| formula | symmetry | system | method | remark | result |
|---|---|---|---|---|---|
| SiPO3N | P1 | temperature: 300 | Boltzmann equation in r²SCAN | - | Tr(κL)/3 at 300 K from DFT (r2SCAN) and the Boltzmann transport equation 25.76 W/(m K); lattice thermal conductivity along the least conductive direction at 300 K (r2SCAN) 22.3 W/(m K); max/min LTC anisotropy at 300 K (DFT-r2SCAN + BTE) 1.28; mean relative phonon linewidth at 300 K (BTE, r2SCAN) 1.10 %; wave-like tunneling fraction of the lattice thermal conductivity at 300 K from the Boltzmann transport equation with r2SCAN 1.00 % |
| AuSr2Te (111) | Cmcm | - | r²SCAN+rVV10 | - | γ_surf 0.53 J/m^2 |
| Hf2O6Ti | Pbcn | - | r²SCAN | without LO-TO splitting | highest phonon wavenumber at q = 0 (without LO–TO splitting) 805 cm^-1 |
| Se2Sn3Ta | P63/mmc | - | r²SCAN | - | second-highest principal plasma energy divided by the highest 1; α_sol (flat surface) 29 %; daylight transmittance at a film thickness of 10 nm 22 %; Q_LSP (−ε′/ε″) at 633 nm 0.36; reflectance R at λ = 633 nm 75 %; reflectivity difference ΔR between polarisations at λ = 633 nm 18 points |
| NiO3Zn | R-3 | - | r²SCAN+U | - | density ρ 6.10 g/cm3; energy relative to competing phases 81 meV per atom |
| Cu3Se4 | R-3m | - | optB86b-vdW | - | formation energy -0.06 eV/atom |
| LiPt3O6 | Cmmm | - | r²SCAN | - | formation energy -0.87 eV/atom |
| ClCu4Ge2HI4 | P-3m1 | - | HSE06+D3 | - | volume per atom 24.2 Å^3/atom |
| ordered Hg0.5Zn0.5Br2 | R-3m | wavelength: 355, thickness: 2000, diameter: 50, bias: 3, gap: HSE06, bands: semilocal | HSE06, with r²SCAN's spin-orbit correction | - | theoretical energy gap of the photodiode's absorbing layer 2.96 eV |
| PSe | P21/c | - | r²SCAN+rVV10 | - | elastic shear modulus 8 GPa; Young's modulus of elasticity 19 GPa |
| Mo2Ta | I4/mmm | - | r²SCAN | - | formation energy -0.19 eV/atom |
| AlCsHgSe3 | C2/c | temperature: 300 | r²SCAN | - | c-axis lattice thermal conductivity at 300 K from the Boltzmann transport equation with r2SCAN 0.46 W/(m K) |